Sr2MgO2F2 [I4/mmm] | DFT-r2SCAN | computed band gap 4.51 eV
Li6BeO4 [P63mc], temperature: 300, bands: hse06, carriers: holes, doping: 19 | derived from HSE06 and from r2SCAN's bands fitted to HSE06's (with spin-orbit coupling) | computed band gap with spin-orbit coupling 6.79 eV
Ba2ThZrO6 [P4/mbm] | DFT-r2SCAN | volume 16.5 Å³/atom
LiLu(CN2)2 [C2/m] | DFT-r2SCAN | volume 12.3 Å³/atom
Rb2Hg3PbBi4 [P4mm] | DFT-r2SCAN | share of sunlight that a flat surface absorbs 48 % | plasmonic quality −ε1/ε2 at 633 nm 0.00 | reflectance at 633 nm 44 % | transmittance of daylight through a film 10 nm thick 37 % | contrast of the reflectance between polarisations at 633 nm 3 points | ratio of the second-greatest to the greatest of the three principal plasma energies 1
Lu2InC [P63/mmc] | DFT-r2SCAN | share of sunlight that a flat surface absorbs 48 % | plasmonic quality −ε1/ε2 at 800 nm 0.10 | reflectance at 800 nm 54 % | transmittance of daylight through a film 10 nm thick 42 % | contrast of the reflectance between polarisations at 800 nm 26 points | ratio of the second-greatest to the greatest of the three principal plasma energies 1
KMgP [P4/nmm] | DFT-r2SCAN | volume 24.9 Å³/atom
AuBr2Cl [I4/mcm] | r2SCAN+rVV10 | formation energy -0.23 eV/atom